crystal & space group & method & result & measured \\
\hline
orthorhombic YFeO3 & Pnma & hybrid DFT (HSE06) & calculated smallest direct gap 3.66 eV & band gap = 2.6 eV \\
NaZnVCl$_6$ & P$\bar{3}$1c & r2SCAN+U & m* of holes parallel to the (001) plane 8.3 m₀ & - \\